Relaxed structures from a DFT study of Mg on Zr's site at the coherent twin boundary through the cations on (111) in ZrN (Fm-3m)

They can include metastable forms and reference structures, such as a clean host or a free molecule. Learned potentials proposed many of the starting structures, and made any amorphous part.

A guest at one site (MgN126Zr125), relaxed in r2SCAN:
252
Lattice="9.7285 0 0 -4.8643 8.4252 0 0 0 37.2119" pbc="T T T"
Zr 1.621 0.936 1.279
Zr 4.864 0.937 1.278
Zr 8.107 0.937 1.278
Zr -0.001 3.744 1.278
Zr 3.243 3.744 1.278
Zr 6.486 3.745 1.277
Zr -1.622 6.552 1.278
Zr 1.621 6.553 1.27
Zr 4.865 6.552 1.278
N 0.001 1.872 2.594
N 3.242 1.872 2.594
N 6.486 1.873 2.592
N -1.622 4.68 2.592
N 1.621 4.679 2.592
N 4.865 4.68 2.592
N -3.243 7.49 2.594
N -0.002 7.49 2.592
N 3.244 7.49 2.592
Zr 0.001 0.001 3.918
Zr 3.242 0.001 3.918
Zr 6.486 0 3.91
Zr -1.621 2.808 3.914
Zr 1.621 2.807 3.918
Zr 4.864 2.808 3.914
Zr -3.243 5.617 3.914
Zr 0 5.617 3.91
Zr 3.242 5.617 3.91
N 1.621 6.553 5.24
N 1.621 0.936 5.261
N 4.86 0.938 5.264
N 8.111 0.938 5.264
N 0 3.74 5.264
N 3.243 3.74 5.264
N 6.486 3.745 5.26
N -1.625 6.556 5.264
N 4.868 6.556 5.264
Zr 0.013 1.865 6.594
Zr 3.23 1.865 6.594
Zr 6.486 1.873 6.57
Zr -1.622 4.68 6.57
Zr 1.621 4.692 6.562
Zr 4.865 4.68 6.57
Zr -3.243 7.504 6.594
Zr 0.009 7.484 6.562
Zr 3.233 7.484 6.562
N 1.621 2.813 7.846
N -1.617 8.423 7.846
N 4.86 8.423 7.846
N 6.486 -0.001 7.852
N -1.617 2.806 7.854
N 4.86 2.806 7.854
N -3.243 5.622 7.854
N 0.001 5.617 7.852
N 3.242 5.617 7.852
Mg 1.621 0.936 9.249
Zr 4.869 0.919 9.248
Zr 8.102 0.919 9.248
Zr 6.486 3.745 9.248
Zr 0.012 3.757 9.248
Zr 3.23 3.757 9.248
Zr -1.604 6.557 9.248
Zr 1.621 6.553 9.248
Zr 4.847 6.557 9.248
N -1.617 2.806 10.642
N 4.86 2.806 10.642
N -3.243 5.622 10.642
N 0.001 5.617 10.644
N 3.242 5.617 10.644
N 1.621 8.424 10.644
N 1.621 2.813 10.65
N -1.617 8.423 10.65
N 4.86 8.423 10.65
Zr 0.013 1.865 11.902
Zr 3.23 1.865 11.902
Zr 6.486 1.873 11.927
Zr -1.622 4.68 11.927
Zr 1.621 4.691 11.934
Zr 4.865 4.68 11.927
Zr -3.243 7.504 11.902
Zr 0.009 7.484 11.934
Zr 3.234 7.484 11.934
N 1.621 0.936 13.235
N 4.861 0.938 13.233
N 8.111 0.938 13.233
N 0 3.74 13.233
N 3.242 3.74 13.233
N 6.486 3.745 13.237
N -1.625 6.555 13.233
N 4.868 6.555 13.233
N 1.621 6.553 13.257
Zr 0.002 0.001 14.578
Zr 3.241 0.001 14.578
Zr 6.486 0 14.587
Zr -1.621 2.808 14.582
Zr 1.621 2.807 14.578
Zr 4.864 2.808 14.582
Zr -3.243 5.617 14.582
Zr 0 5.617 14.587
Zr 3.243 5.617 14.587
N 0.001 1.872 15.903
N 3.242 1.872 15.903
N 6.486 1.873 15.905
N -1.622 4.68 15.905
N 1.621 4.679 15.904
N 4.865 4.68 15.905
N -3.243 7.49 15.903
N -0.002 7.49 15.904
N 3.245 7.49 15.904
Zr 1.621 0.936 17.216
Zr 4.865 0.936 17.219
Zr 8.107 0.936 17.219
Zr 0 3.745 17.219
Zr 3.243 3.745 17.219
Zr 6.486 3.745 17.219
Zr -1.622 6.552 17.219
Zr 1.621 6.553 17.226
Zr 4.864 6.552 17.219
N 0.001 0 18.547
N 3.242 0 18.547
N 6.486 0.002 18.548
N -1.621 2.808 18.548
N 1.621 2.808 18.547
N 4.863 2.808 18.548
N -3.243 5.618 18.548
N -0.002 5.616 18.548
N 3.245 5.616 18.548
Zr 0 1.872 19.877
Zr 3.243 1.872 19.877
Zr 6.486 1.871 19.876
Zr -1.621 4.681 19.876
Zr 1.621 4.681 19.877
Zr 4.864 4.681 19.876
Zr -3.243 7.489 19.877
Zr 0.001 7.489 19.877
Zr 3.242 7.489 19.877
N 1.621 0.936 21.188
N 4.864 0.936 21.19
N 8.108 0.936 21.19
N 0 3.744 21.19
N 3.242 3.744 21.19
N 6.486 3.745 21.188
N -1.621 6.553 21.19
N 1.621 6.553 21.189
N 4.864 6.553 21.19
Zr 0.001 0.001 22.51
Zr 3.242 0.001 22.51
Zr 6.486 0 22.51
Zr -1.622 2.809 22.511
Zr 1.621 2.807 22.51
Zr 4.865 2.809 22.511
Zr -3.243 5.616 22.511
Zr 0 5.617 22.51
Zr 3.243 5.617 22.51
N 0.001 1.872 23.864
N 3.242 1.872 23.864
N 6.486 1.873 23.863
N -1.622 4.68 23.863
N 1.621 4.681 23.864
N 4.865 4.68 23.863
N -3.243 7.49 23.864
N 0.001 7.489 23.864
N 3.242 7.489 23.864
Zr 1.621 0.936 25.173
Zr 4.864 0.937 25.171
Zr 8.107 0.937 25.171
Zr 0 3.744 25.171
Zr 3.243 3.744 25.171
Zr 6.486 3.745 25.172
Zr -1.622 6.553 25.171
Zr 1.621 6.553 25.174
Zr 4.865 6.553 25.171
N 0 0 26.451
N 3.243 0 26.451
N 6.486 0 26.451
N -1.622 2.809 26.452
N 1.621 2.808 26.451
N 4.865 2.809 26.452
N -3.243 5.616 26.452
N 0 5.617 26.451
N 3.242 5.617 26.451
Zr 0 1.873 27.854
Zr 3.243 1.873 27.854
Zr 6.486 1.872 27.854
Zr -1.621 4.681 27.854
Zr 1.621 4.68 27.854
Zr 4.864 4.681 27.854
Zr -3.243 7.488 27.854
Zr 0 7.489 27.854
Zr 3.243 7.489 27.854
N 0 0 29.257
N 3.243 0 29.257
N 6.486 -0.001 29.257
N -1.622 2.809 29.257
N 1.621 2.808 29.257
N 4.865 2.809 29.257
N -3.243 5.616 29.257
N 0 5.617 29.257
N 3.242 5.617 29.257
Zr 1.621 0.936 30.535
Zr 4.865 0.937 30.537
Zr 8.107 0.937 30.537
Zr -0.001 3.745 30.537
Zr 3.244 3.745 30.537
Zr 6.486 3.745 30.536
Zr -1.622 6.552 30.537
Zr 1.621 6.553 30.535
Zr 4.865 6.552 30.537
N 0.001 1.872 31.845
N 3.242 1.872 31.845
N 6.486 1.873 31.845
N -1.622 4.681 31.845
N 1.621 4.681 31.844
N 4.864 4.681 31.845
N -3.243 7.49 31.845
N 0 7.489 31.844
N 3.242 7.489 31.844
Zr 0.001 0 33.198
Zr 3.242 0 33.198
Zr 6.486 0 33.199
Zr -1.622 2.809 33.197
Zr 1.621 2.808 33.198
Zr 4.865 2.809 33.197
Zr -3.243 5.616 33.197
Zr 0 5.617 33.199
Zr 3.243 5.617 33.199
N 1.621 0.936 34.519
N 4.864 0.936 34.519
N 8.108 0.936 34.519
N 0 3.744 34.519
N 3.243 3.744 34.519
N 6.486 3.745 34.521
N -1.622 6.553 34.519
N 1.621 6.553 34.519
N 4.865 6.553 34.519
Zr 0 1.872 35.832
Zr 3.243 1.872 35.832
Zr 6.486 1.871 35.832
Zr -1.62 4.681 35.832
Zr 1.621 4.681 35.831
Zr 4.863 4.681 35.832
Zr -3.243 7.489 35.832
Zr 0 7.489 35.831
Zr 3.242 7.489 35.831
N 0 0 37.161
N 3.242 0 37.161
N 6.486 0.002 37.161
N -1.621 2.808 37.16
N 1.621 2.808 37.161
N 4.864 2.808 37.16
N -3.243 5.617 37.16
N -0.002 5.616 37.161
N 3.244 5.616 37.161

A guest at one site (MgN126Zr125), relaxed in r2SCAN:
252
Lattice="9.7285 0 0 -4.8643 8.4252 0 0 0 37.2119" pbc="T T T"
Mg 1.621 0.936 1.258
Zr 4.848 0.937 1.279
Zr 8.123 0.937 1.279
Zr 0.008 3.73 1.279
Zr 3.235 3.73 1.279
Zr 6.486 3.745 1.273
Zr -1.63 6.567 1.279
Zr 1.621 6.553 1.261
Zr 4.873 6.567 1.279
N 0.025 1.858 2.569
N 3.218 1.858 2.569
N 6.486 1.869 2.578
N -1.619 4.682 2.578
N 1.621 4.68 2.583
N 4.862 4.682 2.578
N -3.243 7.518 2.569
N 0 7.489 2.583
N 3.243 7.489 2.583
Zr 0.012 0.007 3.885
Zr 3.231 0.007 3.885
Zr 1.621 2.794 3.885
Zr 4.892 2.825 3.912
Zr 8.079 2.825 3.912
Zr 0.005 5.62 3.897
Zr 3.238 5.62 3.897
Zr 6.486 5.585 3.912
Zr 1.621 8.42 3.897
N 1.621 0.936 5.249
N 4.857 0.936 5.245
N 8.115 0.936 5.245
N 0.004 3.738 5.245
N 3.239 3.738 5.245
N -1.625 6.559 5.245
N 4.868 6.559 5.245
N 6.486 3.745 5.279
N 1.621 6.553 5.252
Zr 0.004 1.87 6.562
Zr 3.239 1.87 6.562
Zr 6.486 1.877 6.558
Zr -1.626 4.678 6.558
Zr 1.621 4.685 6.561
Zr 4.868 4.678 6.558
Zr -3.243 7.493 6.562
Zr 0.004 7.487 6.561
Zr 3.239 7.487 6.561
N 3.244 0 7.838
N 6.486 0.001 7.84
N 9.728 0 7.838
N -1.621 2.808 7.838
N 1.621 2.809 7.838
N 4.864 2.808 7.838
N -3.243 5.618 7.838
N -0.001 5.616 7.84
N 3.244 5.616 7.84
Zr 1.621 0.936 9.241
Zr 4.864 0.936 9.241
Zr 8.107 0.936 9.241
Zr 0 3.745 9.241
Zr 3.243 3.745 9.241
Zr 6.486 3.745 9.246
Zr -1.621 6.553 9.241
Zr 1.621 6.553 9.243
Zr 4.864 6.553 9.241
N 3.244 0 10.644
N 6.486 0 10.644
N 9.728 0 10.644
N -1.62 2.808 10.644
N 1.621 2.809 10.644
N 4.863 2.808 10.644
N -3.243 5.618 10.644
N 0 5.617 10.644
N 3.243 5.617 10.644
Zr 0 1.872 11.925
Zr 3.243 1.872 11.925
Zr 6.486 1.872 11.925
Zr -1.621 4.681 11.925
Zr 1.621 4.681 11.927
Zr 4.864 4.681 11.925
Zr -3.243 7.489 11.925
Zr 0 7.489 11.927
Zr 3.243 7.489 11.927
N 1.621 0.936 13.233
N 4.864 0.937 13.234
N 8.107 0.937 13.234
N -0.001 3.744 13.234
N 3.243 3.744 13.234
N 6.486 3.745 13.232
N -1.622 6.553 13.234
N 1.621 6.553 13.234
N 4.865 6.553 13.234
Zr 0 0 14.586
Zr 3.242 0 14.586
Zr 6.486 -0.001 14.585
Zr -1.622 2.809 14.586
Zr 1.621 2.808 14.586
Zr 4.865 2.809 14.586
Zr -3.243 5.616 14.586
Zr 0 5.617 14.585
Zr 3.242 5.617 14.585
N 0 1.872 15.908
N 3.243 1.872 15.908
N 6.486 1.872 15.908
N -1.621 4.681 15.908
N 1.621 4.681 15.909
N 4.864 4.681 15.908
N -3.243 7.489 15.908
N 0 7.489 15.909
N 3.242 7.489 15.909
Zr 1.621 0.936 17.221
Zr 4.864 0.936 17.221
Zr 8.107 0.936 17.221
Zr 0 3.744 17.221
Zr 3.243 3.744 17.221
Zr 6.486 3.745 17.221
Zr -1.622 6.553 17.221
Zr 1.621 6.553 17.222
Zr 4.865 6.553 17.221
N 0 0 18.55
N 3.243 0 18.55
N 6.486 0 18.55
N -1.622 2.809 18.55
N 1.621 2.808 18.55
N 4.865 2.809 18.55
N -3.243 5.616 18.55
N 0 5.617 18.55
N 3.243 5.617 18.55
Zr 0 1.872 19.88
Zr 3.243 1.872 19.88
Zr 6.486 1.872 19.88
Zr -1.621 4.681 19.88
Zr 1.621 4.68 19.88
Zr 4.864 4.681 19.88
Zr -3.243 7.489 19.88
Zr 0 7.489 19.88
Zr 3.243 7.489 19.88
N 1.621 0.936 21.194
N 4.864 0.936 21.193
N 8.107 0.936 21.193
N 0 3.745 21.193
N 3.243 3.745 21.193
N 6.486 3.745 21.193
N -1.621 6.553 21.193
N 1.621 6.553 21.194
N 4.864 6.553 21.193
Zr 0 0 22.515
Zr 3.243 0 22.515
Zr 6.486 0.001 22.515
Zr -1.621 2.808 22.515
Zr 1.621 2.808 22.515
Zr 4.864 2.808 22.515
Zr -3.243 5.617 22.515
Zr -0.001 5.616 22.515
Zr 3.244 5.616 22.515
N 0 1.872 23.867
N 3.243 1.872 23.867
N 6.486 1.872 23.867
N -1.621 4.681 23.867
N 1.621 4.681 23.867
N 4.864 4.681 23.867
N -3.243 7.489 23.867
N 0 7.489 23.867
N 3.242 7.489 23.867
Zr 1.621 0.936 25.175
Zr 4.864 0.936 25.176
Zr 8.107 0.936 25.176
Zr 0 3.744 25.176
Zr 3.243 3.744 25.176
Zr 6.486 3.745 25.175
Zr -1.622 6.553 25.176
Zr 1.621 6.553 25.174
Zr 4.865 6.553 25.176
N 0 0 26.458
N 3.243 0 26.458
N 6.486 -0.001 26.457
N -1.621 2.808 26.457
N 1.621 2.808 26.458
N 4.864 2.808 26.457
N -3.243 5.617 26.457
N 0.001 5.617 26.457
N 3.242 5.617 26.457
Zr 0 1.872 27.86
Zr 3.243 1.872 27.86
Zr 6.486 1.872 27.86
Zr -1.622 4.681 27.86
Zr 1.621 4.681 27.86
Zr 4.864 4.681 27.86
Zr -3.243 7.489 27.86
Zr 0 7.489 27.86
Zr 3.243 7.489 27.86
N 0 0 29.263
N 3.243 0 29.263
N 6.486 0.001 29.263
N -1.622 2.809 29.262
N 1.621 2.808 29.263
N 4.865 2.809 29.262
N -3.243 5.616 29.262
N -0.001 5.616 29.263
N 3.244 5.616 29.263
Zr 1.621 0.936 30.545
Zr 4.864 0.938 30.54
Zr 8.108 0.938 30.54
Zr -0.002 3.743 30.54
Zr 3.244 3.743 30.54
Zr 6.486 3.745 30.547
Zr -1.623 6.552 30.54
Zr 1.621 6.553 30.534
Zr 4.866 6.552 30.54
N 6.486 1.87 31.849
N -1.619 4.682 31.849
N 1.621 4.682 31.85
N 4.862 4.682 31.849
N 0.001 7.488 31.85
N 3.242 7.488 31.85
N -0.001 1.873 31.852
N 3.243 1.873 31.852
N -3.243 7.488 31.852
Zr 0.001 0.001 33.207
Zr 3.242 0.001 33.207
Zr 6.486 0.004 33.207
Zr -1.62 2.807 33.204
Zr 1.621 2.807 33.207
Zr 4.862 2.807 33.204
Zr -3.243 5.619 33.204
Zr -0.004 5.615 33.207
Zr 3.247 5.615 33.207
N 1.621 0.936 34.527
N 4.859 0.936 34.529
N 8.113 0.936 34.529
N 0.003 3.74 34.529
N 3.24 3.74 34.529
N 6.486 3.745 34.526
N -1.624 6.558 34.529
N 1.621 6.553 34.501
N 4.867 6.558 34.529
Zr 0.007 1.868 35.846
Zr 3.236 1.868 35.846
Zr 6.486 1.868 35.836
Zr -1.618 4.683 35.836
Zr 1.621 4.699 35.817
Zr 4.861 4.683 35.836
Zr -3.243 7.497 35.846
Zr 0.016 7.48 35.817
Zr 3.227 7.48 35.817
N 0.018 0.01 37.174
N 3.225 0.01 37.174
N 6.486 0.002 37.162
N -1.621 2.808 37.16
N 1.621 2.788 37.174
N 4.864 2.808 37.16
N -3.243 5.618 37.16
N -0.002 5.616 37.162
N 3.244 5.616 37.162
